When rhombohedral ScZnPO in R$\bar{3}$m is calculated with DFT-r2SCAN, the mass per unit volume is 4.456 g/cc, the average nearest-neighbour interatomic distance is 2.182 angstrom, the unit-cell edge length a is 3.743 angstrom, the lattice constant c is 28.99 angstrom and the average Sc-site bond length (4 nearest neighbors) is 2.171 angstrom.
We ran DFT-HSE06 on CoNi2 in I4/mmm (+1% biaxial strain in the (001) plane) and found that its calculated bandgap is 0.00 eV.
We ran HISS+SOC on trigonal ordered Sn$_{0.25}$Ge$_{0.125}$Si$_{0.625}$ in P3m1 (-1.6% (0001) biaxial strain) and found that its strain energy is 7.657 meV atom⁻¹ and its mean in-plane stress σ$_{∥}$ (positive = tensile) is -3.344 GPa.
We ran vdW-DF3-opt2 on orthorhombic Pt$_{4}$CuAgGa$_{2}$ in Cmmm and found that its ΔH$_{f}$ is -0.37 eV per atom.